First-principles data

When Pt2Si in I4/mmm (in tension along [001], other stresses relaxed) is calculated with DFT-r2SCAN (remark: past the first instability in r2SCAN), the transverse strain along [100] at 32.5% tensile strain is -6.0 %, the transverse strain along [100] at 35% tensile strain is -6.3 %, the transverse strain along [100] at 37.5% tensile strain is -6.6 %, the transverse strain along [100] at 40% tensile strain is -6.8 %, the transverse strain along [100] at 42.5% tensile strain is -7.0 % and the transverse strain along [100] at 45% tensile strain is -7.2 %.

We ran HISS on Mg on Al's site in θ-Al2O3 in C2/m (on the Al site with 6 O neighbours at a mean 1.93 Å, net spin 1 μB at charge 0 and 0 μB at charge -1) and found that its ΔQ (0/-1) is 1.72 amu^½ Å and its largest shift in atomic position between the relaxed 0 and -1 charge states is 0.19 Å.

We ran PBEsol (partly with r²SCAN force constants) + T-matrix and Boltzmann transport on Si_i in zincblende BN (1E20 defects/cc, defect charge +2, free-carrier scattering off) (remark: the same calculation in r2SCAN missed its lab check on dopants that give free carriers; the defect's scattering is probably a little low; from a small supercell, whose images affect the defect strongly) and found that its κ_L reduction at 300 K is 74 % and its thermal resistivity increment ΔW (300 K) is 3.2 m K/kW.

When an In atom (bonded to 5 O; to 6 O without the defect; 2.44 Å from the defect) at an O vacancy (charge +2; the missing O was bonded to 2 In and 1 Ga; nearest metals Ga at 2.0 Å, In at 2.4 Å, In at 2.4 Å, Zn at 3.1 Å and Ga at 3.3 Å) in amorphous In-Ga-Zn oxide (In:Ga:Zn = 2:1:2) is calculated with DFT-r2SCAN (remark: such values missed their lab check, which had only other elements; a learned potential made the glass), the C_Q(¹¹⁵In) is -254 MHz and the asymmetry parameter η of the electric field gradient tensor is 0.40.

We ran rev-vdW-DF2 on NH3(a) → NH2(a) + H(a) on the Ir(111) surface with a preadsorbed chlorine density of 7.8 atoms/nm² (1.03 nm² surface supercell) (remark: the layer rearranges into a higher form than its reference, and a lower one may exist; the search may have missed a lower arrangement of the layer) and found that its d_TS(N-H), breaking bond is 1.77 Å, its TS imaginary mode frequency with a frozen slab (absolute value) is 226 cm^-1, its q_Bader(ads) at the TS is 0.01 e and its ΔZPE‡ (forward) is -0.23 eV.

We ran DFT-HSE06 on a germanium monovacancy near the interface of Al2O3 with the (001) face of germanium (4.7 Å inside the Ge from Ge/Al2O3 interface 1 (top (001) face of Ge), site with 4 bonds to Ge) (remark: one site in one model) and found that its total spin magnetisation in charge state -1 is 1 μ_B, its closest Ge–Ge distance across the vacancy at charge -1 is 3.22 Å and its Hirshfeld spin population of the most spin-polarized atom, Ge, charge state -1 is 0.15 μ_B.

When an O atom (bonded to 4 In; 3.04 Å from the defect) at an O vacancy (charge 0; the missing O was bonded to 4 In; nearest metals In at 1.8 Å, In at 2.1 Å, In at 2.2 Å, In at 2.8 Å and In at 3.5 Å) in amorphous oxide with a metal composition of In:Ga:Zn = 4:1:1 is calculated with HSE06 on r²SCAN geometries (remark: such values missed their lab check; a learned potential made the glass; includes a lasting rearrangement of the glass), the ¹⁷O quadrupole coupling C_Q (eQV_zz/h) is 2.03 MHz.

We ran RPBE//r²SCAN+rVV10 on the reaction SiH3(NiPr2) → SiH3* + NiPr2* (dissociative adsorption) on bare Ta(110) (1.23 nm² cell) (remark: not checked against measurements) and found that its adsorption energy of the reactant before it reacts (negative values mean binding) is -0.81 eV and its ΔE_rxn from the separated reactants to the product, at the most favourable site found is -1.15 eV.

When a shorted capacitor of wurtzite Al0.75Y0.25N (0001) between Mo(110) electrodes (8 cation planes thick, ordered alloy with zigzag chains of the rarer cation, bcc Mo strained to fit the film, single domain) is calculated with TASK on r²SCAN+rVV10 geometries (remark: not checked against measurements; the electrode is strained by up to 5.1%; an interface reacted), the out-of-plane E-field in the film (negative if depolarizing) is 4.3 MV/cm.

We ran ωB97M-V//r²SCAN+rVV10 on O3 on Ge(100)(2×1) with a single SH and a single H on each dimer, the SH groups aligned on one side of the row (adsorbed without dissociation, 0.78/nm²) (remark: not checked against measurements; at best metastable, as a reacted form is lower in r2SCAN+rVV10; a bond of the surface opens) and found that its adsorption energy (negative if bound) is -1.26 eV.

When Os_Si in beta-Si3N4 in P63/m (charge -1, spin 1/2, about Cs symmetry, nucleus: Si with 4 N at 1.66 to 1.75 Å, 3.09 Å from the atom with the most spin, mean of 2 alike) is calculated with r²SCAN on HSE06 geometries, the net unpaired spin inside the atomic Voronoi polyhedron is 0.016 electrons.

We ran DFT-HSE06 on a B_Al-B_Al pair in AlN (charge -1, spin 1/2, about C1 symmetry, nucleus: Al with 4 N at 1.89 to 1.94 Å, 2.47 Å from the atom with the most spin) (remark: this charge is never the stable one; the isotropic part lacks core polarization) and found that its smallest-magnitude principal value of the ²⁷Al hyperfine tensor is 2.35 MHz, its principal ²⁷Al hyperfine coupling of second-largest magnitude is -16.6 MHz and its largest-magnitude principal value of the ²⁷Al hyperfine tensor is -16.9 MHz.

We ran HSE06-D3(BJ)//r²SCAN+rVV10 with a CCSD(T) cluster correction on the reaction O-SiMe2Cl* + NH3 → O-SiMe2(NH2)* + HCl (co-reactant's ligand exchange; following O-H* + SiMe2Cl2 → O-SiMe2Cl* + HCl; the grafted Si is bonded to one O of the surface) on α-cristobalite SiO2(101) with a single-silanol density of 4.9 nm⁻² (1.63 nm² surface cell) (remark: not checked against measurements) and found that its ΔE_ads of the pre-reaction complex (negative when bound) is -0.68 eV, its reaction energy with reactants and products at infinite separation is 0.35 eV, its energy of reaction with all products still adsorbed, relative to the isolated reactants is -0.07 eV and its desorption energy of the gas-phase product is 0.42 eV.

When parallel AbC BcA-stacked bilayer PbBr2 (CdI2-type) (stacking sequence read from the bottom up, capital letters denote anions) is calculated with optB86b-vdW (remark: not checked against measurements), the energy of the valence band top measured from the vacuum level above is -7.033 eV and the CBM energy referenced to the top-surface vacuum level is -4.332 eV.

We ran DFT-r2SCAN on a P_Si-Be_Si pair in 4H-SiC (most stable configuration of each charge state) (remark: not checked against measurements) and found that its relaxation volume of the defect with charge -1, electron chemical potential at the VBM is -3.6 Å³, its relaxation volume ΔV_rel of the -1 charge state, Fermi energy at the conduction band edge is -3.9 Å³, its slope of defect formation energy vs. (001) biaxial tensile strain, charge state -1, Fermi level at VBM is 129 meV/%, its dE_f/dε for uniaxial stress ∥ [100] (ε > 0 in tension, q = -1, E_F = E_VBM, min. over orientations) is 48 meV/% and its formation energy change per unit tensile strain under [100] uniaxial stress, highest value over orientations, q = -1, E_F at the valence band maximum is 53 meV/%.

We ran optB88-vdW//rev-vdW-DF2 on the reaction Cu(P(CH3)3)(acac)* → Cu(CH3C(O)CHC(CH2)O)(P(CH3)3)* + H* on Al-terminated θ-CuAl2(001) precovered with 5.5 C2H5 per nm² (1.83 nm² cell, acac: acetylacetonate) (remark: the same calculation in rev-vdW-DF2 missed its lab check on clean surfaces' barriers; the surface itself rearranges; the layer rearranges into a higher form than its reference, and a lower one may exist) and found that its apparent activation barrier, referenced to the gas-phase reactant is 0.51 eV.

When Rh(acac)2(ads) + O(ads) → Rh(acac)(ads) + CH3C(O)2CHC(CH3)O(ads) on Rh(100) (acac: acetylacetonate) is calculated with RPBE//rev-vdW-DF2 (remark: the barrier may be too low, as DFT didn't follow the whole path; DFT didn't follow the whole path), the E_act vs. separately adsorbed reactants is 1.13 eV.

We ran PBE0-D3(BJ)//ωB97X-D3(BJ) on the gas-phase reaction Si(OCH3)3(CH2CH2CH3) + cyclo[NHSiH2NHSiH2] → Si(OCH3)2(CH2CH2CH3)(NHSiH2NHSiH2OCH3) (second reactant: a molecular model of a silazane ring of two Si; surface modeled: silicon nitride) (remark: not checked against measurements; a structure keeps a stray imaginary mode; a lower saddle may exist) and found that its H(TS) − ΣH(isolated starting reactants) at 298 K for step 2 of 2 on the singlet path is 8.8 kJ/mol.

When the reaction of F⁻(aq) with the low-k SiOCH model cluster Si(CH3)(OH)2-OSiH3 that breaks the Si–O bond (extra explicit waters: 2, etchant: 1 M, mechanism: associative) is calculated with DLPNO-CCSD(T)/CBS//B3LYP-D4 plus ωB97M-V/SMD solvation (remark: this method missed its lab check; the change with temperature is unreliable), the decadic logarithm of the Eyring–Polanyi rate per bond in s⁻¹ at 80 °C with etchant at 1 mol dm⁻³ is 4.2.

We ran PBEsol on HSE06 geometries on Ca on Y's site next to interstitial H in cubic Y2O3 in Ia-3 (charge -1, spin 1/2, on the Y site with 6 O at a mean 2.28 Å, about C1 symmetry, nucleus: O with 1 H at 2.09 Å, 3 Y at 2.24 to 2.32 Å and 1 Ca at 2.38 Å, 2.09 Å from the atom with the most spin) (remark: this charge is never the stable one) and found that its isotropic hyperfine parameter a for ¹⁷O is -34.9 MHz, its electron–nuclear dipolar coupling constant T for ¹⁷O (A∥ = A_iso + 2T) is -29.9 MHz, its ¹⁷O nuclear quadrupole coupling e²Qq/h is -2.84 MHz and its net unpaired spin inside the atomic Voronoi polyhedron is 0.194 electrons.

When Mg on Zr's site next to a vacancy of O in monoclinic ZrO2 in P21/c (charge +1, spin 1/2, on the O site with 3 Zr at a mean 2.09 Å, about C1 symmetry, nucleus: Zr with 7 O at 2.05 to 2.31 Å, 2.31 Å from the atom with the most spin) is calculated with PBEsol on HSE06 geometries (remark: this charge is never the stable one; the isotropic part lacks core polarization), the ⁹¹Zr dipolar hyperfine term T (A∥ = a_iso + 2T) is -0.55 MHz.

We ran HISS on a Si vacancy near the SiO2/4H-SiC(1-100) interface (2.8 Å into the 4H-SiC from interface 1, at a site bonded to 4 C, Fermi level at the VBM of 4H-SiC, against Si) (remark: one site in one model; the defect moves or rebonds away from this site; not checked against measurements) and found that its formation energy (q = +2) is 4.35 eV, its formation energy (q = +1) is 5.67 eV and its formation energy (q = 0) is 8.05 eV.

When C_O in ordered Hf0.5Zr0.5O2 in Pc (O site, CN = 2 Hf + 2 Zr, ⟨d⟩ = 2.19 Å, M = 1 μB (q = -1) and 0 μB (q = -2)) is calculated with DFT-HSE06 (remark: one charge is never the lowest (negative U); such barriers missed their lab check, and real ones can be far lower), the classical activation energy for electron capture at charge -1, from the CC diagram is 0.69 eV and the Marcus barrier for conduction-band electron capture by the -1 charge state is 0.68 eV.

We ran PBEsol on HSE06 geometries on a V_O-Si_Ge pair in tetragonal GeO2 (charge +1, spin 1/2, about C2v symmetry, nucleus: O with 3 Ge at 1.88 to 1.90 Å, 1.88 Å from the atom with the most spin, mean of 2 alike) (remark: this charge is never the stable one) and found that its isotropic hyperfine parameter a for ¹⁷O is -24.9 MHz, its electron–nuclear dipolar coupling constant T for ¹⁷O (A∥ = A_iso + 2T) is -3.82 MHz, its ¹⁷O nuclear quadrupole coupling e²Qq/h is 8.14 MHz and its net unpaired spin inside the atomic Voronoi polyhedron is 0.026 electrons.

We ran LAK on r²SCAN geometries on a Ga atom (bonded to 4 O; 3.52 Å from the defect) at an O vacancy (charge 0; the missing O was bonded to 2 Ga and 1 Zn; nearest metals Ga at 1.4 Å, Zn at 1.8 Å, Ga at 2.0 Å, Zn at 3.1 Å and Zn at 3.2 Å) in non-crystalline Ga-Zn oxide of metal composition Ga:Zn = 1:1 (remark: such values missed their lab check; a learned potential made the glass; the sign means little, as η is near 1) and found that its NQCC C_Q for Ga-71 is 16.4 MHz.

When AlMe2(OiPr) adsorbed on bare monoclinic HfO2(001) (adsorbed without dissociation, 0.95/nm²) is calculated with r²SCAN+rVV10 (remark: the surface is metastable, as it has a lower form; at best metastable, as a reacted form is lower in r2SCAN+rVV10; a bond of the surface opens), the d_min(O_ads-Hf_surf) is 2.08 Å, the d_min(Al_ads-O_surf) is 1.79 Å, the largest Δd(Al-O) on adsorption is 0.198 Å, the largest Δd(C-O) on adsorption is 0.077 Å and the largest Δd(Al-C) on adsorption is 0.043 Å.

We ran DFT-r2SCAN on an ordered alloy with N on 1 of 16 Si sites in Si in Fd-3m (neutral Si15N cell of symmetry R3m, in tension along [111], other stresses relaxed) (remark: run without spin, though a magnetic state lies lower at the highest stress; the cell distorts with no load, and only one orientation of that was followed) and found that its elastic strain energy per atom under a tensile strain of 1% is 0.9 meV/atom, its elastic strain energy per atom under a tensile strain of 2.5% is 5.6 meV/atom, its elastic strain energy per atom under a tensile strain of 5% is 22.0 meV/atom, its elastic strain energy per atom under a tensile strain of 7.5% is 48.2 meV/atom, its elastic strain energy per atom under a tensile strain of 10% is 83.1 meV/atom and its elastic strain energy per atom under a tensile strain of 12.5% is 125.2 meV/atom.

When a V_O-Li_Be pair in wurtzite BeO (charge state +1) is calculated with DFT-r2SCAN (remark: such values missed their lab check, which had only other elements; functionals differ on Be's initial-state shifts), the initial-state chemical shift of the Be 1s binding energy with respect to the defect-free host, averaged over 2 atoms located 2.5 Å from the center of the defect is 1.13 eV, the initial-state ΔBE(Be 1s) vs. defect-free crystal (single atom at r = 2.6 Å from defect center) is 1.06 eV, the initial-state chemical shift of the Be 1s binding energy with respect to the defect-free host, averaged over 2 atoms located 2.8 Å from the center of the defect is 0.19 eV and the initial-state chemical shift of the Be 1s binding energy with respect to the defect-free host, averaged over 2 atoms located 3.4 Å from the center of the defect is 0.06 eV.

When interstitial Mo in ZrSiO4 in I41/amd (with the pure elements as reservoirs) is calculated with DFT-HSE06 (remark: a lower state may be missing; a hybrid suits this metal reservoir poorly; not checked against measurements), the defect formation energy at mid-gap is 4.46 eV, the lowest-formation-energy charge state at midgap is 2 e, the ΔE_f(q = +5) with the Fermi energy at the VBM is -9.01 eV, the ΔE_f(q = +4) with the Fermi energy at the VBM is -6.98 eV, the ΔE_f(q = +3) with the Fermi energy at the VBM is -4.89 eV and the ΔE_f(q = +2) with the Fermi energy at the VBM is -2.00 eV.

We ran r²SCAN-D4/SMD//B3LYP-D4 with no outer waters and a literature proton hydration energy on the acid ionization [Sn(C3H2O4)(OH)2(H2O)2](aq) ⇌ H⁺(aq) + [Sn(C3H2O4)(OH)3(H2O)]⁻(aq) (ligand, in any protonation state: malonate) (remark: the same calculation in ωB97M-V/SMD missed its lab check; the method's mean absolute error on like measurements is 4.0 log units) and found that its negative base-10 logarithm of the acid dissociation constant at 25 °C is 0.1.

We ran ωB97M-V/C-PCM//B3LYP-D4 on the wet-etch step in which HCl in water breaks the Ge-O bond of the SiGe cluster model Ge(SiH3)3-OH (associative reaction path, 1 M etchant as a preformed complex, 3 added explicit waters) (remark: this method missed its lab check) and found that its ΔG‡ at 25 °C (maximum rise in G from the reactants or any prior minimum) is 15.5 kJ/mol and its common logarithm of the transition-state theory (TST) rate per bond per second with 1 molar pre-associated etchant at 25 °C is 10.1.

When the (0001) face of titanium with one germanium atom incorporated substitutionally in its first atomic layer is calculated with RPBE on rescaled rev-vdW-DF2 geometries (remark: the same calculation in rev-vdW-DF2 missed its lab check on pure metals; magnetic, but relaxed without spin), the E_f(Ge_Ti) with respect to solid Ge and Ti is -2.11 eV and the segregation energy relative to the equivalent site 4.5 Å below the surface (negative if this site is favored) is -0.72 eV.